First-principles data

Formula	Symmetry	Case	Method	Result
ScInS3	I41/amd	-	r²SCAN	net magnetic moment μ 0.00 μB/atom
rhombohedral CaCu₃Mn₃RuO₁₂	R3̄	V_O× center	r²SCAN	total magnetic moment change ΔM upon vacancy formation 2.15 μB